First-principles data

1. non-crystalline Ga-Zn oxide of metal composition Ga:Zn = 1:2, O atom (of a hydroxyl; neighbours Ga at 1.92 Å (which has 4 O), Zn at 1.98 Å (4 O); H at 0.969 Å; 0.97 Å from the defect) at interstitial H (charge -1; as a hydroxyl; nearest metals Ga at 2.3 Å, Zn at 2.4 Å, Ga at 2.7 Å, Ga at 2.8 Å and Zn at 2.9 Å): HSE06 ΔSCF on r2SCAN geometries (remark: a learned potential made the glass; metals trap two of the electrons, and in HSE06 such forms are almost never as stable as charge +1; without the cell's charged background, about 0.2 eV higher per unit of positive charge) EB(O 1s) − ⟨EB(O 1s, defect-free film)⟩ 1.59 eV
2. SiO2(101) surface (α-cristobalite) bearing 4.9 OH/nm² as single silanols, reaction O-GaEt2* + H2O → O-GaEt(OH)* + C2H6 (co-reactant's ligand exchange; following O-H* + GaEt3 → O-GaEt2* + C2H6; the grafted Ga is bonded to one O and one OH of the surface), 1.63 nm² cell: transition-state theory on r2SCAN+rVV10 (remark: this method missed its lab check on barriers) log₁₀ of the rate of crossing the barrier from the gas, per free site, in s⁻¹, at p = 1 Torr and T = 200 °C -0.3, log₁₀ of the rate of crossing the barrier from the gas, per free site, in s⁻¹, at p = 1 Torr and T = 300 °C 0.0, log₁₀ of the rate of crossing the barrier from the gas, per free site, in s⁻¹, at p = 1 Torr and T = 400 °C 0.2, log10 k (s⁻¹) for barrier crossing from the adsorbed state, 100 °C -1.6, log10 k (s⁻¹) for barrier crossing from the adsorbed state, 200 °C 1.2, log10 k (s⁻¹) for barrier crossing from the adsorbed state, 300 °C 3.0
3. amorphous Si2N2O with 1.7 NH2, 3.4 OH and 3.4 NH per nm², reaction NH2* + aniline → NHPh* + NH3 (surface group's replacement), 1.18 nm² cell: transition-state theory on rev-vdW-DF2//r2SCAN+rVV10 (remark: not checked against measurements; a higher saddle may lie on the way; its edge-sharing tetrahedra may be unusually reactive; one patch of a glass that a learned potential made) log10 k for the surface reaction of the adsorbed reactant (k in s⁻¹, 100 °C) -7.9, log10 k for the surface reaction of the adsorbed reactant (k in s⁻¹, 200 °C) -3.8, log10 k for the surface reaction of the adsorbed reactant (k in s⁻¹, 300 °C) -1.1, log10 k for the surface reaction of the adsorbed reactant (k in s⁻¹, 400 °C) 0.8
4. Si3H8 adsorbate on the Co/Si-terminated CoSi(100) facet: rev-vdW-DF2 (remark: an adsorbate has partly split; some starts fell apart, so it may be short-lived) shortest Si–Co bond length between adsorbate and surface 2.26 angstrom, shortest H–Co bond length between adsorbate and surface 1.52 angstrom, shortest Si_ads–Si_surf distance 2.41 angstrom, maximum Si–H bond distance in the adsorbate 1.88 angstrom, longest intra-adsorbate Si-Si bond length 2.77 angstrom
5. InGaZnO4 with an amorphous structure, In atom (neighbours O at 2.16, 2.18, 2.18, 2.24, 2.24 and 2.26 Å; nearest metal Ga at 2.97 Å; 2.87 Å from the defect) at interstitial H (charge 0; as H on metal; nearest metals Zn at 1.8 Å, Zn at 2.4 Å, Ga at 2.4 Å, In at 2.5 Å and In at 2.9 Å): HSE06 on r2SCAN geometries (remark: a learned potential made the glass; this method's Ga and In couplings were 30 to 70% too small in two measured radicals; the isotropic part lacks core polarization; this form is never the stable one in HSE06) a_iso(¹¹⁵In) -37.1 MHz, smallest-magnitude eigenvalue of the In-115 hyperfine matrix -36.7 MHz, intermediate-magnitude principal value of the ¹¹⁵In hyperfine tensor -36.9 MHz, largest-magnitude eigenvalue of the In-115 hyperfine matrix -37.7 MHz
6. the gas-phase dissociative electron attachment e⁻ + CoF(CO)2 → Co(CO)2 + F⁻: CCSD(T)//ωB97X-D3(BJ) (remark: not checked against measurements) thermochemical threshold at 0 K 1.15 eV
7. gas-phase dissociation WCp(CO)2 → WCp(CO) + CO: r2SCAN-D4//ωB97X-D3(BJ) (remark: not checked against measurements; a ground state's spin is unsure) bond dissociation energy at 0 K 2.69 eV
8. MgAl2O4 in Fd-3m, (311) surface, spinel structure, 14.6 Å slab, relaxed in the 1×1 cell, a cut that shares one atomic plane's atoms between the two sides, with O outermost on both sides, on one of the slab's two faces, for the Al atom 0.93 Å below the outermost atom: r2SCAN meta-GGA (remark: may depend on the slab's thickness) outward displacement from the ideal bulk position -0.07 angstrom, magnitude of the lateral shift from the unrelaxed bulk position 0.16 angstrom, Bader charge 2.49 e, minimum Al-O distance 1.828 angstrom
9. ordered Sc0.125Al0.875N in Cm, La dopant on an Al site, an ordered alloy, on the 2a site with 4 N neighbours at a mean 1.91 Å: DD-RSH-CAM lowest thermodynamically stable charge state -1 e
10. Mg3Hg in R32, r2SCAN structure: r2SCAN+SOC + Boltzmann transport with a constant relaxation time (remark: the same calculation in r2SCAN missed its lab check on Hall coefficients for a constant mean free path; the mean Hall coefficient's sign depends on the scattering that is assumed) ordinary Hall effect (OHE) coefficient in a weak a-axis magnetic field at 295 K (negative for electrons) -0.767 ×10⁻¹⁰ m³/C, normal Hall coefficient at 295 K in a weak magnetic field parallel to c (negative for n-type conduction) 2.61 ×10⁻¹⁰ m³/C, directional mean of the ordinary Hall coefficient for ωcτ ≪ 1 at 295 K (RH < 0 for electrons) 0.359 ×10⁻¹⁰ m³/C
11. H/O/TiN(111) with a full O layer on the next-layer N sites and an H:O ratio of 1:3, H sitting on O, reaction O-H* + HfCp2Me2 → O-Hf(C5H5)2Me* + CH4 (HfCp2Me2 = bis(cyclopentadienyl)dimethylhafnium), 0.93 nm² cell: optB88-vdW//r2SCAN+rVV10 (remark: not checked against measurements) reaction energy from the separated reactants to the separated products -1.98 eV
12. ZB GaAs, Pt dopant on a Ga site, net spin 0 μB at charge -1 and 1 μB at charge -2: DD-r2SCAN (remark: the spin is unsure) ε(-/2-) − Ev 1.13 eV, Ec − ε(-/2-) 0.22 eV
13. antimony interstitial in hydrogenated silicon nitride glass (SiN:H), 20 at.% hydrogen, charge +2, Fermi level at mid-gap, mean over cells' lowest sites: r2SCAN+rVV10 on r2SCAN geometries (remark: not checked against measurements; the glass is a bond-switching model; the guest binds to a flaw of the glass in some cells) formation energy in the Sb-rich limit (bulk Sb reference) 3.70 eV, insertion energy relative to an isolated Sb atom 0.91 eV
14. otherwise H-covered 4H-SiC(000-1) with bilayer steps, band of the Si-H stretch of SiH3 bonded to Si (the higher in wavenumber of 2 such; one mode per cell) at the reacting site after the step SiH4(g) → SiH3* + H* (at an atom of a step's edge and the lower terrace's nearest (bare Si and bare C); with very narrow terraces), 2.6 nm² cell: r2SCAN+rVV10 (remark: the product may have lower forms) harmonic vibrational frequency 2196 cm^-1, anharmonic vibrational frequency in the Morse approximation 2119 cm^-1, harmonic band position after H → D exchange 1577 cm^-1
15. surface reaction CH3C(O)CHCCH_ads → CH3CCHCCH_ads + O_ads on single-crystal Mo(321): non-spin-polarized r2SCAN+rVV10//rev-vdW-DF2 (remark: the same calculation in rev-vdW-DF2 missed its lab check; these minima needn't be the lowest) forward energy barrier measured from the nearest reactant-side minimum along the reaction path 0.105 eV, transition-state energy relative to the local minimum just after it on the reaction path 0.760 eV
16. reaction Al(CH3CH(CH2)CH3)(CH3)* → Al(CH3CH(CH2)CH3)* + CH3* on Al-terminated γ-TiAl(110): harmonic transition-state theory on r2SCAN+rVV10//rev-vdW-DF2 (remark: the same calculation in rev-vdW-DF2 missed its lab check on barriers; the slab's lower magnetic state isn't used) log10 k_fwd (s⁻¹) at 200 °C 11.8, log10 k_fwd (s⁻¹) at 300 °C 11.9, log10 k_fwd (s⁻¹) at 400 °C 12.0, log10 kb (s⁻¹ per site, unit coverages) at 300 °C 11.1
17. monoclinic HfO2, Os dopant on a Hf site, net spin 2 μB at charge 0 and 1 μB at charge -1: HSE06 hybrid DFT (remark: the host also self-traps holes; such values missed their lab check) full width at half maximum of the emission band at 0 K for hole capture at charge -1 0.51 eV
18. halite-type ZnO with calcium replacing 25% of the host cations, stress-free, one quasi-random Zn36Ca12O48 cell: HSE06 on r2SCAN+rVV10 geometries (remark: not checked against measurements) valence band offset relative to the wurtzite phase (anion-aligned) 0.12 eV, conduction band edge position relative to the wurtzite conduction band edge, aligned at the anions 0.36 eV
19. non-crystalline Ga-Zn oxide of metal composition Ga:Zn = 1:1, Ga atom (neighbours O at 1.83, 1.84 and 1.91 Å; H at 1.73 Å; nearest metal Zn at 2.76 Å; 1.73 Å from the defect) at an O vacancy holding one H (charge 0; as H on metal; the missing O was bonded to 2 Ga and 1 Zn; nearest metals Ga at 1.8 Å, Ga at 2.0 Å, Zn at 2.4 Å, Ga at 3.6 Å and Ga at 3.7 Å): r2SCAN meta-GGA (remark: a learned potential made the glass; this form is never the stable one in HSE06) local s spin magnetization inside the PAW sphere 0.007 electrons, p component of the local spin magnetization in the PAW sphere 0.018 electrons, net spin of d character in the atom's projector augmented-wave sphere 0.017 electrons
20. wurtzite AlN co-doped with Mg (37.5% of cation sites) and Mo (12.5% of cation sites), stress-free, one quasi-random Al24Mg18Mo6N48 cell: HSE06 hybrid DFT (remark: the same calculation in r2SCAN+rVV10 missed its lab check; an electronic state is unsure) kt² 20.6 %
21. wurtzite GaN with Y on 50% of the cation sites, stress-free, one quasi-random Ga24Y24N48 cell, single domain: r2SCAN meta-GGA (remark: not checked against measurements) 33 component of the piezoelectric stress tensor e 2.48 C/m2, 31 component of the piezoelectric stress tensor e -0.69 C/m2, 15 component of the piezoelectric stress tensor e -0.12 C/m2, piezoelectric modulus e31,f of a laterally clamped film -2.42 C/m2
22. NH2 adsorbed on Si0.5Ge0.5(100)-(2×1), with one Cl on each dimer atom, coverage 0.82 per nm², reacted: its N on 1 Ge and 1 Si, inserted into a surface bond, and in the surface 1 Ge-Si bond opened: rev-vdW-DF2//r2SCAN+rVV10 (remark: not checked against measurements; electrons probably enter the slab's conduction band, so it's sensitive to the cell and method; one random arrangement of the alloy; other products may be lower) reactive chemisorption energy, gas-phase reference (negative = exothermic) -2.31 eV
23. CoSi2 in Fm-3m, free-standing 0.42 nm diameter [100] nanowire, 6 atoms per repeat, as Co2Si4: RPBE on rescaled r2SCAN geometries DOS at EF 0.509 states/(eV atom)
24. reaction of SiF3-OPO(OH)2 (phosphosilicate glass model cluster) with liquid water to break the Si–O bond, 3 further explicit waters, in pure water, associative path: ωB97M-V/SMD//B3LYP-D4 (remark: this method missed its lab check) electronic energy of the pre-reaction complex with respect to the separated reactants -62.3 kJ mol⁻¹, electronic energy of transition state 1 (silicon–oxygen bond formation) referenced to the infinitely separated reactants -62.7 kJ mol⁻¹, electronic energy of INT1 (adduct) relative to the isolated reactants -91.1 kJ mol⁻¹, electronic energy of the second saddle point (H transfer) relative to the separated-reactant asymptote -74.5 kJ mol⁻¹, electronic energy of the second intermediate (adduct) relative to the isolated reactants -99.9 kJ mol⁻¹, electronic energy of the third transition state (Si–O bond breaking) with respect to the separated reactants -81.1 kJ mol⁻¹